First-principles data

Q: What does HSE06 on r²SCAN geometries give for an O atom (bonded to 4 In; 3.59 Å from the defect) at an O vacancy (charge 0; the missing O was bonded to 1 In and 2 Zn; nearest metals Zn at 1.9 Å, In at 1.9 Å, Zn at 2.3 Å, Ga at 2.8 Å and Ga at 3.0 Å) in a-InGaZnO$_4$ (remark: such values missed their lab check; a learned potential made the glass)?
A: The ¹⁷O quadrupolar coupling constant C_Q is 3.53 MHz.

Q: What does r²SCAN give for an O atom (bonded to 3 In; 3.13 Å from the defect) at interstitial H (charge -1; as a hydroxyl; nearest metals In at 2.4 Å, In at 2.6 Å, In at 2.6 Å, Ga at 2.7 Å and In at 3.0 Å) in non-crystalline In–Ga–Zn oxide with [In]:[Ga]:[Zn] = 5:1:3 (remark: such values missed their lab check; a learned potential made the glass; the structure isn't a minimum in HSE06; it may ionize in a larger cell; metals trap two of the electrons, and in HSE06 such forms are almost never as stable as charge +1)?
A: The ¹⁷O quadrupolar coupling constant C_Q is 4.45 MHz and the electric field gradient asymmetry parameter is 0.06.